Calculated properties

Task: estimate the r2SCAN result for AgCo₅S₈ (space group F4̄3m).
Answer: ε_2^inter(0.5 eV) 23, ε_2^inter(0.75 eV) 7.5, ε_2^inter(1 eV) 28, ε_2^inter(1.25 eV) 15, ε_2^inter(1.5 eV) 9.3 and ε_2^inter(2 eV) 13

Q: What does r2SCAN give for Au₈GaGe₂ (space group P2/m)?
A: The energy width ΔE of the hyperbolic window is 0.00 eV and the average interband ε₂ between 800 and 2500 nm is 54.

Q: What does r2SCAN give for ScHfNiRu (space group F4̄3m)?
A: The σ_abs/V for a small spherical nanoparticle in water at λ = 400–700 nm is 15 μm²/μm³ and the σ_abs/V for a small spherical nanoparticle in water at λ = 700–1350 nm is 7.4 μm²/μm³.

Q: What does r2SCAN give for Ag₉Ge₂O₈I (space group C2/m)?
A: The Pugh's ratio B/G is 6.77, the longitudinal acoustic velocity is 3.58 km s⁻¹, the v_t is 1.26 km s⁻¹, the average sound velocity is 1.43 km s⁻¹, the T_Debye is 167 K and the minimum lattice thermal conductivity κ_min is 0.52 W/(m K).